Simulation summary

Ru(C2H5)Cp(CO)2 adsorbed on Ru(10-15) precovered with 11.8 H per nm² (surface cell area 1.69 nm²) was studied in rev-vdW-DF2, where its net Bader charge on the adsorbate equals -0.46 e, its work function change on adsorption equals -0.85 eV and its highest harmonic wavenumber of the adsorbate equals 3156 cm-1. SiH₃SiH₂ adsorbate on RuSi(110) in the CsCl structure, terminated by both Ru and Si, carrying 14.4 preadsorbed F per nm² (surface cell area 0.97 nm²) was studied in rev-vdW-DF2 (remark: the surface itself rearranges; the layer rearranges into a lower form than its reference; an adsorbed state may be short-lived; the search may have missed a lower arrangement of the layer; may include a further rebuilding of the surface; the layer is metastable), where its net Bader charge on the adsorbate equals 0.43 e, its work function change on adsorption equals -0.78 eV and its highest harmonic wavenumber of the adsorbate equals 2219 cm-1. 1,3-cyclohexadiene on CO-precovered Mo(110), 10.7 CO per nm² (1.12 nm² cell, chd: 1,3-cyclohexadiene) was studied in rev-vdW-DF2, where its net Bader charge on the adsorbate equals 0.38 e, its work function change on adsorption equals -1.18 eV and its highest harmonic wavenumber of the adsorbate equals 3103 cm-1. Ir(Me-amd)(CO)2 adsorbed on Ir(111) precovered with 5.6 CO per nm² (1.61 nm² cell, Me-amd: N,N'-dimethylacetamidinate) was studied in rev-vdW-DF2, where its net Bader charge on the adsorbate equals 0.23 e, its work function change on adsorption equals -0.74 eV and its highest harmonic wavenumber of the adsorbate equals 3061 cm-1. Within rev-vdW-DF2, AlI₃ on Al/Ni-terminated NiAl(110) in the presence of preadsorbed chlorine (7.5 × 10¹⁴ atoms/cm²) (surface cell area 0.94 nm²) (remark: it may split as it lands) is found to have a net Bader charge on the adsorbate of 0.28 e, a work function change on adsorption of 0.51 eV and a highest harmonic wavenumber of the adsorbate of 386 cm-1.